We ran HSE06 hybrid DFT on orthorhombic SnTe4Zr (Cmc2_1) and found that its computed smallest direct gap is 0.70 eV and its computed SOC-corrected band gap is 0.50 eV.
We ran r2SCAN+rVV10 on tetragonal AsHf2SiTe2 (P-4m2) and found that its E_surf for the lowest-energy termination of the most easily formed face is 0.20 J/m2 and its WF of the most easily formed facet in its most stable termination is 4.47 eV.
When orthorhombic Na2PtSe2 (Cmc2_1) is calculated with HSE06+D3, the formation energy per atom is -1.0 eV per atom.
We ran r2SCAN meta-GGA on a tetragonal Al2BaSi2(001) slab (I4/mmm) and found that its work function Φ is 1.6 eV.